Simulation summary

Compound	Symmetry	Theory	Alloy formation enthalpy from the Ibam parent compounds Ba2ZnBi2 and Ba2ZnSb2 [meV per atom]
Ba4Zn2BiSb3	Cm	PBE	1.301